DFT results

Crystal  Theory  Remark  SHG coefficient d31 [pm/V]  SHG coefficient d33 [pm/V]
wurtzite MgS  DFT-r2SCAN  signs depend on the cell's orientation  -0.60  -0.46